r2SCAN gives a Zn atom (bonded to 4 O; 3.93 Å from the defect) at an O vacancy holding one H (charge +1; as H on metal; the missing O was bonded to 1 Ga and 3 Zn; nearest metals Zn at 1.8 Å, Zn at 1.9 Å, Zn at 2.6 Å, Ga at 3.0 Å and In at 3.4 Å) in glassy InGaZnO4 (remark: such values missed their lab check; a learned potential made the glass) a ⁶⁷Zn NQCC (C_Q) of -12.7 MHz and a quadrupolar asymmetry of 0.83.